First-principles data

## Co3 Fe2 Si1 (P-3m1)
DFT (r2SCAN) results
largest atomic moment: 3.11 μB
magnetisation: 1.89 T
size of the spin polarisation at Fermi level: 34 %
lead of parallel spins over the best other order: 108 meV per magnetic atom

## Bi1 O6 Os1 Ti1 (Pna2_1)
hybrid DFT (HSE06) results
largest atomic moment: 1.35 μB
magnetisation: 0.00 T
lead of parallel spins over the best other order: -46 meV per magnetic atom

## SrCu2O3 (Cmmm)
r2SCAN+U results
largest atomic moment: 0.59 μB
magnetisation: 0.00 T
lead of parallel spins over the best other order: -167 meV per magnetic atom

## Ge1 Mo2 N4 (Aea2)
DFT (r2SCAN) results
largest atomic moment: 0.89 μB
magnetisation: 0.00 T
lead of parallel spins over the best other order: -82.3 meV per magnetic atom

## Co2 Li1 Rh1 (C2/m)
DFT (r2SCAN) results
largest atomic moment: 2.10 μB
magnetisation: 1.02 T
size of the spin polarisation at Fermi level: 54 %
lead of parallel spins over the best other order: 39 meV per magnetic atom

## Ba2 Ga1 O3 (Cmc2_1)
DFT (r2SCAN) results
remark: the magnetic order is undecided
largest atomic moment: 0.10 μB
magnetisation: 0.05 T

## Ga2 Hf2 Nb1 Ti1 (Pmc2_1)
DFT (r2SCAN) results
largest atomic moment: 0.80 μB
magnetisation: 0.00 T
size of the spin polarisation at Fermi level: 0.00 %
lead of parallel spins over the best other order: -37 meV per magnetic atom

## Ag1 B2 Fe2 Ni3 O10 (P2_1/c)
r2SCAN+U results
largest atomic moment: 3.94 μB
magnetisation: 0.46 T
lead of parallel spins over the best other order: -22 meV per magnetic atom

## Cu1 Fe1 In1 O4 (P2_1/m)
r2SCAN+U results
largest atomic moment: 3.78 μB
magnetisation: 0.00 T
lead of parallel spins over the best other order: -73.8 meV per magnetic atom

## Ge4 Rh2 Sr1 (P4/mmm)
DFT (r2SCAN) results
remark: the magnetic order is undecided
largest atomic moment: 0.54 μB
magnetisation: 0.00 T
size of the spin polarisation at Fermi level: 0.00 %
lead of parallel spins over the best other order: -3 meV per magnetic atom

## Ba2Co3O6(O2) (I-42m)
hybrid DFT (HSE06) results
largest atomic moment: 2.88 μB
magnetisation: 0.25 T
lead of parallel spins over the best other order: -187 meV per magnetic atom

## Fe1 Ge3 Mn3 (Pm)
DFT (r2SCAN) results
largest atomic moment: 3.63 μB
magnetisation: 1.40 T
size of the spin polarisation at Fermi level: 13 %
lead of parallel spins over the best other order: 7 meV per magnetic atom

## Co1 Fe3 Si4 Y2 (P4/nmm)
DFT (r2SCAN) results
remark: the magnetic order is undecided
largest atomic moment: 2.60 μB
magnetisation: 0.57 T
size of the spin polarisation at Fermi level: 1 %
lead of parallel spins over the best other order: 2 meV per magnetic atom

## Cu2 Ni1 O3 (C2)
r2SCAN+U results
largest atomic moment: 1.65 μB
magnetisation: 0.00 T
lead of parallel spins over the best other order: -81 meV per magnetic atom

## Co3 Cu2 O5 (R3m)
r2SCAN+U results
largest atomic moment: 2.32 μB
magnetisation: 0.00 T
lead of parallel spins over the best other order: -106 meV per magnetic atom

## Ba5 Nb2 Pb1 S10 (Fmm2)
DFT (r2SCAN) results
remark: the magnetic order is undecided
largest atomic moment: 0.19 μB
magnetisation: 0.00 T
size of the spin polarisation at Fermi level: 0.00 %
lead of parallel spins over the best other order: -2 meV per magnetic atom

## Co1 Ir2 Mn1 (P4/mmm)
DFT (r2SCAN) results
largest atomic moment: 3.50 μB
magnetisation: 0.44 T
size of the spin polarisation at Fermi level: 24 %
lead of parallel spins over the best other order: -169 meV per magnetic atom

## ferrous selenide (FeSe) (P4_2/mnm)
DFT (r2SCAN) results
largest atomic moment: 3.30 μB
magnetisation: 0.00 T
lead of parallel spins over the best other order: -156 meV per magnetic atom

## Mg1 Mn1 N2 (I-4)
DFT (r2SCAN) results
largest atomic moment: 2.81 μB
magnetisation: 0.00 T
size of the spin polarisation at Fermi level: 0.00 %
lead of parallel spins over the best other order: -16.8 meV per magnetic atom

## Rh1 S4 V1 (Pnma)
r2SCAN+rVV10 results
largest atomic moment: 1.66 μB
magnetisation: 0.23 T
lead of parallel spins over the best other order: 6 meV per magnetic atom

## VPt2Al3 (R-3m)
DFT (r2SCAN) results
remark: the magnetic order is undecided
largest atomic moment: 2.14 μB
magnetisation: 0.12 T
size of the spin polarisation at Fermi level: 42 %
lead of parallel spins over the best other order: 0.0 meV per magnetic atom

## Nb2VSe8S (P21/m)
r2SCAN+rVV10 results
largest atomic moment: 1.15 μB
magnetisation: 0.00 T
size of the spin polarisation at Fermi level: 0.00 %
lead of parallel spins over the best other order: -16.1 meV per magnetic atom

## Cr1 F6 Mg1 (R-3)
r2SCAN+U results
largest atomic moment: 1.64 μB
magnetisation: 0.24 T
lead of parallel spins over the best other order: 1 meV per magnetic atom

## Ge1 O6 Ru1 Y1 (P-31c)
DFT (r2SCAN) results
largest atomic moment: 1.56 μB
magnetisation: 0.00 T
lead of parallel spins over the best other order: -31 meV per magnetic atom

## Al1 Cu3 Fe8 O16 (P-4m2)
r2SCAN+U results
remark: the magnetic order is undecided
largest atomic moment: 3.97 μB
magnetisation: 0.39 T
lead of parallel spins over the best other order: -37 meV per magnetic atom

## Fe2 Rh1 Ta1 (P4mm)
DFT (r2SCAN) results
remark: the magnetic order is undecided
largest atomic moment: 3.13 μB
magnetisation: 1.12 T
size of the spin polarisation at Fermi level: 23 %
lead of parallel spins over the best other order: 1 meV per magnetic atom

## Ge1 Sc1 Ta1 (I4/mmm)
DFT (r2SCAN) results
remark: the magnetic order is undecided
largest atomic moment: 0.18 μB
magnetisation: 0.00 T
size of the spin polarisation at Fermi level: 0.00 %
lead of parallel spins over the best other order: -3.5 meV per magnetic atom

## Al7 Mo6 Ti15 (R-3)
DFT (PBEsol) results
largest atomic moment: 0.84 μB
magnetisation: 0.00 T
size of the spin polarisation at Fermi level: 0.00 %
lead of parallel spins over the best other order: -5 meV per magnetic atom

## Ba1 Ga3 La5 (Pnma)
DFT (r2SCAN) results
remark: the magnetic order is undecided
largest atomic moment: 0.24 μB
magnetisation: 0.08 T
size of the spin polarisation at Fermi level: 76 %
lead of parallel spins over the best other order: 2 meV per magnetic atom

## Mo1 Ni6 O8 (Fm-3m)
r2SCAN+U results
largest atomic moment: 1.67 μB
magnetisation: 0.16 T
lead of parallel spins over the best other order: -86 meV per magnetic atom

## Ge1 Sn2 Sr5 (I4/m)
DFT (r2SCAN) results
largest atomic moment: 0.20 μB
magnetisation: 0.04 T
size of the spin polarisation at Fermi level: 75 %
lead of parallel spins over the best other order: 16 meV per magnetic atom

## O6 V2 Zr1 (Pca2_1)
r2SCAN+U results
remark: the magnetic order is undecided
largest atomic moment: 0.84 μB
magnetisation: 0.25 T
lead of parallel spins over the best other order: 0.0 meV per magnetic atom